crystal  symmetry  theory  volume [Å3/atom]
Ag1 Rb3 Te2  Ibam  PBE  49.5